{"compound": "CrAs (chromium arsenide)", "space_group": "I41md, #109", "system": "in the VAs lattice", "method": "PBEsol+SOC", "total magnetic moment per atom [Bohr magnetons per atom]": 0.5, "experiment": "CrAs (zincblende, F-43m): saturation moment per atom = 1.5 μB (film, 300 K, epitaxial on GaAs(001), field in plane, SQUID magnetometry)"}